| crystal | symmetry | system | method | work function [eV] |
|---|---|---|---|---|
| cubic CdTe₃ | Im3̄m, #229 | (100) slab | r2SCAN+rVV10 | 5.24 |